Computed values

Calculations on the reaction BH2I* → BHI* + H* on Mo(111) with harmonic transition-state theory on r2SCAN+rVV10//rev-vdW-DF2 (remark: the same calculation in rev-vdW-DF2 missed its lab check on barriers; the path may rise further; only an estimate, as no saddle converged; a reactant or product has no intact minimum; further bonds break past the saddle) yield a lg(k_fwd/s⁻¹) at 200 °C of 12.2, a lg(k_fwd/s⁻¹) at 300 °C of 12.2, a lg(k_fwd/s⁻¹) at 400 °C of 12.3 and a log10 of the reactive sticking coefficient at 300 °C of 0.0.

Calculations on the surface reaction AlFI2* → AlI2* + F* on aluminum-terminated D023-ZrAl3(110) with harmonic transition-state theory on r2SCAN+rVV10//rev-vdW-DF2 (remark: the same calculation in rev-vdW-DF2 missed its lab check on barriers) yield a lg(k_fwd/s⁻¹) at 200 °C of 7.3, a lg(k_fwd/s⁻¹) at 300 °C of 8.3, a lg(k_fwd/s⁻¹) at 400 °C of 9.0, a 300 °C reverse rate constant per site at unit coverages, log10(k/s⁻¹) of 10.0 and a log10 of the reactive sticking coefficient at 300 °C of 0.0.

With harmonic transition-state theory on RPBE//rev-vdW-DF2, we obtain for the reaction N2H4* → NH2NH* + H* on Ru(0001) precovered with 5.9 C2H5 per nm² (1.02 nm² cell) (remark: the reactant is unbound in this method, so this means little) a lg(k_fwd/s⁻¹) at 200 °C of 8.5, a lg(k_fwd/s⁻¹) at 300 °C of 9.4 and a lg(k_fwd/s⁻¹) at 400 °C of 10.0.

With harmonic transition-state theory on r2SCAN+rVV10//rev-vdW-DF2, we obtain for scission of chemisorbed Mo(PF3) into adsorbed Mo and adsorbed PF3 on Si-terminated Mo5Si3(110) (remark: the same calculation in rev-vdW-DF2 missed its lab check on barriers; a ligand is bound by another atom than usual) a lg(k_fwd/s⁻¹) at 200 °C of -0.8, a lg(k_fwd/s⁻¹) at 300 °C of 1.6 and a lg(k_fwd/s⁻¹) at 400 °C of 3.3.

Calculations on SiHCl3* → SiHCl2* + Cl* on CoSi2(111), Si-terminated, 0.7 iPr-DAD nm⁻² precoverage (1.49 nm² cell, iPr-dad: 1,4-diisopropyl-1,4-diazabutadiene) with harmonic transition-state theory on RPBE//rev-vdW-DF2 (remark: the reactant is unbound in this method, so this means little) yield a lg(k_fwd/s⁻¹) at 200 °C of 0.2, a lg(k_fwd/s⁻¹) at 300 °C of 2.2 and a lg(k_fwd/s⁻¹) at 400 °C of 3.6.

With harmonic transition-state theory on optB88-vdW//rev-vdW-DF2, we obtain for the reaction H2O2* → 2 OH* on Ir(111) precovered with 1.9 (MeCp) per nm² (1.61 nm² cell) (remark: the same calculation in rev-vdW-DF2 missed its lab check on clean surfaces' barriers; no saddle was found on the path) a lg(k_fwd/s⁻¹) at 200 °C of 13.0, a lg(k_fwd/s⁻¹) at 300 °C of 13.1, a lg(k_fwd/s⁻¹) at 400 °C of 13.1 and a 300 °C reverse rate constant per site at unit coverages, log10(k/s⁻¹) of -9.1.

Calculations on the reaction tmm* → CH2C(CH)CH2* + H* on Al/Cu-terminated η2-CuAl(001) (axes b < c < a) (tmm: trimethylenemethane) with harmonic transition-state theory on optB88-vdW//rev-vdW-DF2 (remark: the same calculation in rev-vdW-DF2 missed its lab check on barriers) yield a lg(k_fwd/s⁻¹) at 200 °C of -6.1, a lg(k_fwd/s⁻¹) at 300 °C of -2.7, a lg(k_fwd/s⁻¹) at 400 °C of -0.4 and a 300 °C reverse rate constant per site at unit coverages, log10(k/s⁻¹) of 3.5.

With harmonic transition-state theory on rev-vdW-DF2, we obtain for the reaction Rh(EtCp)(chd)* → Rh(EtCp)* + chd* on Rh(211) precovered with 7.9 O per nm² (1.78 nm² cell, chd: 1,3-cyclohexadiene) (remark: this method missed its lab check on clean surfaces' barriers; the layer rearranges into a higher form than its reference, and a lower one may exist; an adsorbate's ring lies on the surface, and has nearly left its metal; may be too fast, as any rise to the separated fragments isn't counted) a lg(k_fwd/s⁻¹) at 200 °C of 11.6, a lg(k_fwd/s⁻¹) at 300 °C of 11.8 and a lg(k_fwd/s⁻¹) at 400 °C of 12.0.